DFT results

Formula, Case, Method, Remark, Result
"slab model of the tetragonal Hf0.5Zr0.5O2 (101) surface (P42/nmc, free-standing, 6 cation layers)", "indexed on a 3.6 × 3.6 × 5.2 Å cell, Hf and Zr in alternate planes, bare, doped with 1 La for Hf and 1 interstitial H per 45 Å² cell, dopants in the second cation layer", LDA on r²SCAN+rVV10 geometries, not checked against measurements; the doped film is only metastable, "solution energy relative to hexagonal La2O3, H2O and monoclinic HfO2 -0.500 eV per La; vacuum-level step change ΔΔE_vac (doped minus undoped, dopant side minus opposite side) 0.02 eV"
"slab model of the tetragonal HfO2 (101) surface (P42/nmc, free-standing, 6 cation layers)", "indexed using lattice parameters 3.6, 3.6 and 5.2 Å, nothing adsorbed, 2 La-for-Hf substitution(s) with 1 O vacancy per 45 Å² cell, dopants at the film center", r²SCAN on r²SCAN+rVV10 geometries, not checked against measurements; includes the doped film's leaving its phase, "energy of solution of lanthanum from hexagonal La2O3, forming monoclinic HfO2 -0.578 eV per La; vacuum-level step change abs(ΔE_vac(doped) − ΔE_vac(undoped)) 0.48 eV"